DFT results

- chalcopyrite ZnSnN$_{2}$: DFT-r2SCAN zz component of the Zn electric-field-gradient tensor in its principal axis system 0.163 ×10²¹ V/m², η$_{Q}$(Zn) 0.00, magnitude of C$_{Q}$(Zn) 0.480 MHz, highest-frequency Zn NQR line 0.144 MHz, zz component of the Sn electric-field-gradient tensor in its principal axis system -1.87 ×10²¹ V/m², η$_{Q}$(Sn) 0.00
- HfTaRu2 (space group P4/mmm): DFT-r2SCAN zz component of the Hf electric-field-gradient tensor in its principal axis system -0.38 ×10²¹ V/m², η$_{Q}$(Hf) 0.00, magnitude of C$_{Q}$(Hf) 30.9 MHz, highest-frequency Hf NQR line 6.63 MHz, zz component of the Ta electric-field-gradient tensor in its principal axis system -0.43 ×10²¹ V/m², η$_{Q}$(Ta) 0.00